First-principles data

Calculations on the N<sub>2</sub> interstitial in amorphous In-Ga oxide with a cation ratio of In:Ga = 1:5 (average over sites adjacent to voids) with DD-PBE0 (remark: a learned potential made the glass; not checked against measurements; a lower hop is often missed; one hop doesn't show how mobile it is) yield a lowest single-hop barrier (charge 0, N2 moves to another place) of 2.01 eV.
With r2SCAN, we obtain for a substitutional chlorine impurity (Cl_O) in amorphous In<sub>2</sub>O<sub>3</sub> (site mean) (remark: a learned potential made the glass; not checked against measurements; a lower hop is often missed; one hop doesn't show how mobile it is) a lowest single-hop barrier (charge +1, Cl moves to another place) of 1.06 eV.
Calculations on vacant O site in amorphous In–Sn oxide (In:Sn = 9:1) (site mean) with HISS (remark: a learned potential made the glass; not checked against measurements) yield a lowest single-hop barrier (charge +2, the vacancy moves) of 0.62 eV.
Calculations on an O vacancy in amorphous In-Ga-Zn oxide (In:Ga:Zn = 2:3:1) (mean over 3 sites with 2 Ga + 1 Zn around the O site) with HSE06 (remark: a learned potential made the glass; not checked against measurements) yield a lowest single-hop barrier (charge +2, the vacancy moves) of 0.59 eV.
Calculations on Cl interstitial in amorphous Ga<sub>2</sub>O<sub>3</sub> (site mean) with r2SCAN (remark: a learned potential made the glass; not checked against measurements; a lower hop is often missed; one hop doesn't show how mobile it is) yield a lowest single-hop barrier (charge -1, Cl moves to another place) of 1.77 eV.
With HSE06 (relaxed in HSE06), we obtain for molecular N<sub>2</sub> trapped interstitially in an amorphous In/Ga/Zn oxide, In:Ga:Zn = 3:1:2 (average over sites adjacent to voids) (remark: a learned potential made the glass; not checked against measurements; a lower hop is often missed; one hop doesn't show how mobile it is) a lowest single-hop barrier (charge 0, N2 moves to another place) of 1.67 eV.
With HSE06, we obtain for interstitial H in amorphous In-La oxide (In:La = 5:1) (mean over sites) (remark: a learned potential made the glass; not checked against measurements) a lowest single-hop barrier (charge +1, the proton moves to another O) of 0.65 eV and a lowest single-hop barrier (charge -1, H moves among the metals) of 0.57 eV.
Calculations on a-In-Ga-Zn-O (In:Ga:Zn = 5:1:6) containing an F_i defect (site mean) with DD-PBE0 (remark: a learned potential made the glass; not checked against measurements; a lower hop is often missed; one hop doesn't show how mobile it is) yield a lowest single-hop barrier (charge -1, F moves to another place) of 0.92 eV.